Crystal  Symmetry  Case  Theory  Remark  Magnetic moment per atom [μB per atom]
Mn5SbTe2  I4/mmm  -  HSE06  -  2.39
MoN2F4  P-1  uniaxially strained by +0.8% along [100]  LDA+SOC  -  0.28
TaPd2Ni  P4/mmm  (001) biaxial strain, ε∥ = -3.6%, ε⊥ = 0  r2SCAN  -  0.19
CrAl3  I4/mmm  -  HISS  -  0.00
MnIrCoGe  F-43m  P = 12 GPa  SCAN  -  1.25
CuCl3  C2/m  uniaxial strain ∥ [001]: -3.6%, transverse dimensions constant  EV93  -  0.00
TiAu5  Cmmm  P = 20 GPa  HSE06  -  0.19
Pt4Ni6LiAu  I4/mmm  -  r2SCAN  -  0.48
SrVO2  R-3m  -  HSE06  not the ground state  0.75
InCrO2  R-3m  -  LDA  -  0.72
Hg2MnZnS2Se2  P1  -  M06-SX  -  0.00
1T-VTe2  P-3m1  -3% biaxial strain in the (0001) plane  r2SCAN+D3(BJ)  -  0.45
NiSbO2  C2221  uniaxially strained by +2% along [100]  r2SCAN  -  0.26
Co2PdPt5  I4/mmm  uniaxially strained by +1.2% along [001]  LDA (VWN)  -  0.70
Ba3FeBi2O9  P-3m1  -  MGGAC  -  0.30
NaGdSe2  R-3m  -  mTASK  -  1.75
B2 CoZr  -  -  LDA  not the ground state  0.00
MgMnPt2  Pmmm  P = 1.5 GPa  HSE06  -  0.00
CuAu-I-type MnPd  -  -  HISS  -  0.00
Fe2Ni2Al  R-3m  -  r2SCAN+rVV10  -  1.31
LuCoPO  P4/nmm  -  r2SCAN+rVV10  -  0.13
NiAlO3  R-3  -  LDA  -  0.20
Co4AlIn2Ge  Pmmm  -  LDA  -  0.21
Mn2RhB2  Cmmm  shear strain of +4.5% between the [010] and [001] directions  PBEsol  -  0.75
Na3MnH6  R-3  -2.4% biaxial strain parallel to (11-20)  HSE06  -  0.20
Sc3Co2Ga  P4/mmm  uniaxially strained by -1.2% along [001]  WC  -  0.13
CuGeF6  P-1  -  HISS  -  0.12
RhNi7  Fm-3m  -  r2SCAN  -  0.77
NiCuZnAl  F-43m  using the PdCuZnAl cell parameters  r2SCAN  -  0.00
Gd2B  R-3m  -  optB86b-vdW+U+SOC  -  5.22
Rb2MoF4Br2  I4/mmm  -  r2SCAN+rVV10  -  0.22
1T-VSe2  -  -1.6% biaxial strain parallel to (0001)  MN15-L  -  0.36